Calculated properties

HSE06-D3(BJ)//r2SCAN+rVV10 predicts that the etch step (*Ge)GeF3 + H2O(g) → *GeH + GeF3(OH)(g) (H2O breaking the last Ge-Ge back bond; once the site has reacted with 2 F2) on Ge(110), with one F on each top Ge atom (1.36 nm² cell) (remark: r2SCAN+rVV10 missed its lab check on barriers; a higher saddle may lie on the way; the saddle covers only a later part of the step) has an E_a (from the adsorbed state) of 1.00 eV, an energy of the transition state with respect to the infinitely separated reactants of 0.39 eV and an overall energy barrier (largest increase from any state to a subsequent one, including desorption) of 1.00 eV.
RPBE//r2SCAN+rVV10 predicts that the ligand transfer F* + SiCl4 → Cl* + SiFCl3, which hands Cl to a top Zr atom (originally bonded to 5 F and 3 O; already with 1 Cl in place of as many F) on fluorinated m-ZrO2(-111) with 18.0 F/nm² (1.33 nm^2 surface supercell) (remark: r2SCAN+rVV10 missed its lab check on barriers; a higher saddle may lie on the way; the starting surface has a lower form; the surface is metastable, as it has a lower form) has an E_a from the adsorbed state of 2.18 eV, an E_TS − E_separated reactants of 2.52 eV and an energy barrier of the back reaction from the adsorbed products of 0.78 eV.